Formula  System  Theory  Remark  Dissociation energy at 0 K [eV]
gas-phase dissociation Mo(CNMe)⁺ → Mo + CNMe⁺  CNMe: methyl isocyanide  ωB97M-V//ωB97X-D3(BJ)  not checked against measurements  6.80
anion dissociation (NbOCl⁻ → NbCl + O⁻, gas phase)  -  ωB97M-V//ωB97X-D3(BJ)  not checked against measurements  7.57